[DFT-PBEsol] PdAuSnSb (P3m1): lattice constant a = 4.216 Å, lattice constant c = 5.537 Å, density = 10.60 g/cm³, mean distance to the nearest neighbour = 2.752 Å
[PET-OMat-S (machine-learned potential)] MgZn2S3 (I-4m2): energy of formation = -1.0 eV per atom
[DFT-PBEsol] GaBP2 (No. 156), at 1.5 GPa (remark: without LO-TO splitting): top optical phonon = 715 cm⁻¹
[DFT-PBEsol] AlB2-type zirconium diboride (No. 191), at 2.5 GPa (remark: without LO-TO splitting): top optical phonon = 798 cm⁻¹